crystal	case	method	remark	result
hydroxylated monoclinic HfO2(-111), with 2.3 terminal OH and 2.3 bridging OH per nm²	O atom (in F4HMoO; bonded to H and Mo, and to Hf of the surface) of the adsorbed product of the step O-MoF5* + H2O → O-MoF4(OH)* + HF (earlier: MoF6 binds at O-H and loses F as HF), coverage 0.76 per nm²	HSE06 ΔSCF on r²SCAN+rVV10 geometries	its lab check passed, but had no case like this; the product may have lower forms	O 1s XPS binding energy referred to the vacuum level of the surface before adsorption and calibrated to a single measured peak 537.74 eV; O 1s chemical shift referenced to the substrate's own O 1s line 2.55 eV
dried non-crystalline SiO$_2$ with strained, surface-exposed Si and free OH at an areal density of 1.4 nm⁻²	O atom (in C7H6O; bonded to C, and to Si of the surface) of reacted benzaldehyde (inserted into a surface Si-O bond), adsorbate coverage of 0.69 per nm²	PBEsol ΔSCF on r²SCAN+rVV10 geometries	its lab check passed, but had no case like this; one small patch, and a learned potential made the glass; the surface is metastable, as it has a lower form; other products may be lower	O 1s XPS binding energy referred to the vacuum level of the surface before adsorption and calibrated to a single measured peak 538.04 eV; O 1s chemical shift referenced to the substrate's own O 1s line -0.13 eV
clean amorphous Al$_2$O$_3$ surface	surface O atom (bonded to 3 Al; 3.2 Å below the adsorbate-free surface's top heavy atom) beside reacted H2O (split into OH (on Al) and H (on O)), adsorbate coverage of 0.90 per nm²	r²SCAN ΔSCF on r²SCAN+rVV10 geometries	one small patch, and a learned potential made the glass; other products may be lower	O 1s XPS binding energy referred to the vacuum level of the surface before adsorption and calibrated to a single measured peak 537.07 eV; O 1s chemical shift referenced to the substrate's own O 1s line 0.20 eV; O 1s BE shift from the substrate line (initial-state part only) 0.43 eV; O 1s final-state shift vs. the substrate line -0.23 eV